| Formula | Case | Theory | Remark | log10 rate ratio of uptake, Cl-covered Cu versus SiO₂, at 150 °C | log10 rate ratio of uptake, Cl-covered Cu versus SiO₂, at 250 °C | log10 rate ratio of uptake, Cl-covered Cu versus SiO₂, at 350 °C |
|---|---|---|---|---|---|---|
| Cu(100), with half a layer of Cl in fourfold hollows (c(2×2)) versus amorphous SiO2 with 4.1 OH per nm² | initial uptake of Mo(CO)6 with no inhibitor, precursor at 10 Pa | transition-state theory on rev-vdW-DF2//r2SCAN+rVV10 (no better than guessing on published processes) | this method missed its lab check on sticking probabilities; first steps on ideal surfaces, not a film's selectivity; one patch of a glass that a learned potential made; the slab has a lower form; this approach missed its lab check on selectivity; uptake on Cl-covered Cu may be too high | -6.3 | -4.9 | -3.9 |